With r2SCAN+rVV10, we obtain for HfW2O8 (P-3m1) a principal EFG component V_zz at the Hf site of 4.91 ×10²¹ V/m², a η_Q(Hf) of 0.00, a magnitude of e²qQ/h at the Hf site of 400 MHz, a highest zero-field quadrupole resonance frequency of the Hf nuclei of 85.7 MHz, a principal EFG component V_zz at the W site of 4.46 ×10²¹ V/m² and a η_Q(W) of 0.00.

With DFT (r2SCAN), we obtain for monoclinic Ba2MnNpS6 (C2/m) a principal EFG component V_zz at the Ba site of -2.90 ×10²¹ V/m², a η_Q(Ba) of 0.70, a magnitude of e²qQ/h at the Ba site of 16.5 MHz, a highest zero-field quadrupole resonance frequency of the Ba nuclei of 8.92 MHz, a principal EFG component V_zz at the Mn site of -0.38 ×10²¹ V/m² and a η_Q(Mn) of 0.83.

With DFT (r2SCAN), we obtain for YNi5As2 (Immm) a principal EFG component V_zz at the Y site of 4.25 ×10²¹ V/m², a η_Q(Y) of 0.17, a principal EFG component V_zz at the As site of 4.54 ×10²¹ V/m², a η_Q(As) of 0.32, a magnitude of e²qQ/h at the As site of 34.1 MHz and a highest zero-field quadrupole resonance frequency of the As nuclei of 17.4 MHz.

Calculations on monoclinic FrRu(SO4)2 (C2/m) with DFT (r2SCAN) yield a principal EFG component V_zz at the S site of -2.39 ×10²¹ V/m², a η_Q(S) of 0.11, a magnitude of e²qQ/h at the S site of 4.01 MHz and a highest zero-field quadrupole resonance frequency of the S nuclei of 2.01 MHz.